Relaxed structures from a DFT study of InAlP2 (P-4m2) with S on 3.12% of the P sites (6.8×10²⁰ cm⁻³); ordered alloy, periodic array of neutral dopants, at the undoped r2SCAN lattice

They can include metastable forms, forms that only their symmetry keeps from distorting, and reference structures, such as a clean host or a free molecule. Many lattices were held, and may come from another functional.

A doped cell (16 Al, 16 In, 31 P and 1 S atoms), relaxed in r2SCAN on the undoped crystal's lattice:
64
Lattice="0 0 -11.3876 8.0328 8.0328 5.6938 8.0328 -8.0328 -5.6938" pbc="T T T"
S 8.033 -6.019 -15.508
P 10.031 -4.014 -12.952
P 6.037 -4.014 -12.949
In 8.035 -4.007 -11.382
In 4.034 -0.004 -11.384
In 12.033 -0.004 -11.384
P 8.033 -6.023 -9.837
P 4.024 -2.014 -9.836
P 8.034 -2.005 -9.831
P 12.044 -2.014 -9.836
P 4.003 2.01 -9.839
P 8.035 2.01 -9.835
P 12.066 2.01 -9.84
Al 6.027 -6.023 -8.551
Al 10.041 -6.023 -8.552
Al 2.019 -2.009 -8.542
Al 6.029 -2.005 -8.54
Al 10.039 -2.004 -8.541
Al 14.048 -2.01 -8.542
Al 2.038 2.01 -8.508
Al 6.021 2.01 -8.54
Al 10.048 2.011 -8.54
Al 14.031 2.011 -8.509
P 10.062 -4.023 -7.251
P 1.999 0.003 -7.255
P 6.024 0.001 -7.25
P 10.043 0.001 -7.251
P 14.069 0.003 -7.256
P 10.044 4.02 -7.25
P 6.006 -4.023 -7.248
P 6.024 4.018 -7.249
In 8.035 -3.914 -5.766
In 4.017 0.011 -5.702
In 8.034 0.006 -5.7
In 12.051 0.011 -5.703
In 4.015 4.011 -5.702
In 8.034 4.016 -5.699
In 12.051 4.011 -5.701
P 4.011 -1.998 -4.143
P 8.034 -2.008 -4.13
P 12.057 -1.997 -4.143
P 4.015 2.012 -4.142
P 8.034 2.01 -4.138
P 12.054 2.011 -4.143
P 8.033 6.03 -4.13
Al 10.053 -2.002 -2.85
Al 2.006 -2.008 -2.847
Al 6.015 -2.003 -2.849
Al 6.023 2.01 -2.848
Al 10.045 2.01 -2.849
P 2.028 0.011 -1.555
P 6.03 0.001 -1.558
P 10.039 0.002 -1.558
P 14.038 0.01 -1.555
P 6.029 4.019 -1.557
P 10.039 4.018 -1.558
In 8.034 0.002 0
In 4.033 4.023 0.005
In 8.035 4.019 0
In 12.034 4.024 0.005
In 8.034 8.028 0.006
P 8.034 6.026 1.557
Al 6.029 6.023 2.848
In 8.033 7.94 5.624
